Computed values

ordered ZnS<sub>0.5</sub>Te<sub>0.5</sub> (R3m, rhombohedral) (ε<sub>biax</sub> = -1.6% in the (0001) plane) was studied in PET-OMAD-S (machine-learned potential) (remark: without LO-TO splitting), where its top optical phonon equals 301 cm⁻¹.
SnMgSeTe (P3m1) was studied in DFT-PBE, where its volume equals 34.6 Å³ per atom.
ordered Cd<sub>0.25</sub>Zn<sub>0.75</sub>Te (Pm, monoclinic) was studied in PBE0@PBE, where its theoretical band gap equals 2.67 eV.
Within DFT-r2SCAN, CuMnRh<sub>2</sub>F<sub>12</sub> (P-1, triclinic) (remark: not the ground state; doubtful: so small a gap may close between the k-points) is found to have a theoretical band gap of 0.08 eV.